DFT results

Crystal  Space group  Functional  Wavelength (dip in reflectance) [nm]  Reflectance (dip in reflectance) [%]
Sr$_2$FeGa$_3$  P6$_3$/mmc  r2SCAN  440  43
CuInGa  P4/nmm  r2SCAN  700  59
Hf$_2$Ir$_5$Pt  Pbam  r2SCAN  470  44
Sc$_2$Ir$_4$GaAl  P4/mmm  r2SCAN  440  32
TaCrP  P4/nmm  r2SCAN  630  55
Ca2Ag2In  P4/mbm  r2SCAN  600  60
BaAu2In  R-3m  r2SCAN  420  29
Ba$_2$Pt$_4$InSb$_3$  P-4m2  r2SCAN  740  52
Mg$_6$In$_2$N  P4/mmm  r2SCAN  440  61
SrCa$_2$Ga$_3$  Cmmm  r2SCAN  500  48
SrMg$_2$In  Cmcm  r2SCAN  440  55
CaYAuZn  F-43m  r2SCAN  570  39
YCoGa5  P4/mmm  r2SCAN  630  51
BaIr6Ga12  R-3m  r2SCAN  740  41
antifluorite Rh$_2$P  -  r2SCAN  530  48
YCoAl4  Pmma  r2SCAN  520  50